1. α-Al₂O₃ (R3̄c), Ca–Cu complex (Ca_Al–Cuᵢ), charge +2, spin 1, about C1 symmetry, nucleus: O with 1 Cu at 1.92 Å and 4 Al at 1.95 to 2.11 Å, 1.92 Å from the atom with the most spin: r²SCAN on HSE06 geometries (remark: in a test radical the isotropic part was over 25% off the all-electron value) isotropic ¹⁷O hyperfine coupling a -22.3 MHz, axial ¹⁷O hyperfine coupling b (A∥ = a + 2b) -15.3 MHz
2. ferroelectric orthorhombic HfO₂, Sr–vacancy complex (Sr_Hf–v_O), charge +1, spin 1/2, on the O site with 3 Hf at a mean 2.10 Å, about C1 symmetry, nucleus: O with 3 Hf at 2.07 to 2.81 Å, 1 O at 2.19 Å and 1 Sr at 2.67 Å, with the most spin: PBEsol on HSE06 geometries (remark: this charge is never the stable one; the electron may be partly the host's own) isotropic ¹⁷O hyperfine coupling a -32.7 MHz, axial ¹⁷O hyperfine coupling b (A∥ = a + 2b) -66.9 MHz, quadrupole coupling eQVzz/h of ¹⁷O -7.02 MHz, net spin on the atom (in its Voronoi cell) 0.438 electrons
3. monoclinic ZrO₂, Al–La complex (Al_Zr–La_Zr), charge -1, spin 1/2, about C1 symmetry, nucleus: O with 1 O at 2.12 Å and 3 Zr at 2.13 to 2.17 Å, 2.12 Å from the atom with the most spin: PBEsol on HSE06 geometries (remark: this charge is never the stable one) isotropic ¹⁷O hyperfine coupling a -50.9 MHz, axial ¹⁷O hyperfine coupling b (A∥ = a + 2b) -68.6 MHz, quadrupole coupling eQVzz/h of ¹⁷O -5.60 MHz, net spin on the atom (in its Voronoi cell) 0.433 electrons